Computed values

(101)-oriented α-cristobalite SiO2 with 4.9 single surface silanol groups per square nanometer, etch step (*O)2SiF2 + CF4(g) → (*O)SiF3 + *OCF3 (CF4 breaking the Si-O back bond; once the site has reacted with 1 HF), 1.63 nm² cell by r2SCAN+rVV10 (remark: charges from the smooth valence density) => net Bader charge on the Si atom involved in the reaction at the transition state 3.30 e, net Bader charge on the O atom involved in the reaction at the transition state -1.55 e, net Bader charge on the C atom involved in the reaction at the transition state 2.60 e, net Bader charge on the F atom involved in the reaction at the transition state -0.81 e